| crystal | space group | case | theory | frequency ω at which the normalized cumulative κL of 100 nm grains reaches 50% [1/cm] | frequency ω at which the normalized cumulative κL of 100 nm grains reaches 90% [1/cm] |
|---|---|---|---|---|---|
| orthorhombic CuPSe | Pnma | at 300 kelvin | r²SCAN | 65 | 150 |